compound, space group, method, C13 [GPa], C33 [GPa], C44 [GPa], νH, polycrystalline longitudinal elastic wave velocity vl [km/s], "speed of sound (shear waves, polycrystal) [km/s]"
tetragonal MgAg2HfSe4, "I-4, no. 82", HSE12s, 41.12, 56.36, 15.01, 0.383, 3.341, 1.455